Calculations on the point defect $\mathrm{Nb_{Si}}$ in Si-I (charge 0, spin 1/2, about D2d symmetry, nucleus: Si with 3 Si at 2.34 to 2.35 Å and 1 Nb at 2.51 Å, 2.51 Å from the atom with the most spin, mean of 4 alike) with PBEsol on HSE06 geometries (remark: the isotropic part lacks core polarization) yield an isotropic ²⁹Si hyperfine coupling a of 23.0 MHz and an axial ²⁹Si hyperfine coupling b (A∥ = a + 2b) of 0.70 MHz.
Calculations on ZrCp(NMe2)3 adsorbed on amorphous SiO2 with 4.1 OH per nm² (coverage 0.69 per nm², reacted: ZrC11H24N3 (with H from the surface, on O)) with HSE06-D3//r2SCAN+rVV10 (remark: the same calculation in r2SCAN+rVV10 missed its lab check; one small patch, and a learned potential made the glass; the surface is metastable, as it has a lower form; other products may be lower) yield a reactive adsorption energy from the gas (negative if exothermic) of -2.23 eV.